Calculated properties

Within DFT (PBEsol), a substitutional indium impurity at the lead site (In_Pb) in Cu3Au-type NaPb₃ (8.33% In doping) is found to have a near-Fermi-level density of states (DOS, window half-width ≈ 0.4 eV) of 0.453 states/eV per atom.
When the (110) surface of Cu (Fm-3m) is measured, the work function is 4.7 eV (fcc, (110) face). a (110)-oriented Cu surface [No. 225] (7.6 Å thin film) was studied in rSCAN, where its electron work function equals 4.56 eV.
Within AM05, a (100) film of RhCo (about 8 Å thick ({0001} on the underlying hexagonal axes), with Al for the outermost Co) is found to have an electron work function of 4.71 eV.
BiGaIrNi [No. 31] was studied in r2SCAN meta-GGA, where its E_form equals -0.09 eV per atom.
Within r2SCAN+SOC, a (112̄0)-oriented C₃Mo₂W surface [No. 187] (5.8 Å thin film) is found to have a near-Fermi-level density of states (DOS, window half-width ≈ 0.2 eV) of 0.514 states/eV per atom.
a (100)-oriented H₃La₄N₃ surface [No. 10] (12.0 Å thin film) was studied in DFT (PBEsol), where its slab thickness d between the centres of the outermost atoms equals 10.39 Å and its shortest nearest-neighbor distance equals 2.152 Å.
Within r2SCAN meta-GGA, a substitutional indium impurity at the silicon site (In_Si) (site 2 of 2) in GeSi [No. 186] (1 of 16 replaced) is found to have a substitution energy of 0.95 eV.
Within r2SCAN meta-GGA, Ge₂HfO₈Ti [No. 82] is found to have an E_form of -2.63 eV per atom.
Within r2SCAN meta-GGA, F substituting for O (site 3 of 4) in Sn3GeO8 [Pmmm] (1 in 16) (remark: doubtful) is found to have a calculated width of the largest electronic gap close to EF of 0.951 eV.
A neutral vacant mercury site (Vac_Hg) (site 3 of 3) in HgS₂Zn [No. 156] (relative to the pure elements, supercell of 36 atoms) was studied in PET-OMat-S (machine-learned potential), where its formation enthalpy equals 2.08 eV.
A sheet of BiSb3Se3Te3 was studied in DFT (PBE) (remark: doubtful), where its ionization energy equals 5.51 eV.
Within DFT (PBE), a (0001)-oriented Al₃Pt₂ surface [No. 164] (10.5 Å thin film) is found to have an electron work function of 4.09 eV.
Within DFT (PBE), Ni₂PtSi₆ [No. 164] is found to have a near-Fermi-level density of states (DOS, window half-width ≈ 0.2 eV) of 0.309 states/eV per atom.
a (010)-oriented GeNiPdSi surface [No. 26] (5.9 Å thin film) was studied in DFT (PBEsol), where its specific surface energy equals 1.82 J m⁻².
a (100)-oriented As₃Ga₅P₂ surface [No. 44] (7.9 Å thin film) was studied in rSCAN (remark: doubtful: it includes the strain energy of another functional's geometry), where its specific surface energy equals 0.78 J m⁻².
Within DFT (PBE), Ga4Al2SbPAs4 [C2] (remark: doubtful: it includes the strain energy of another functional's geometry) is found to have an E_form of -0.35 eV per atom.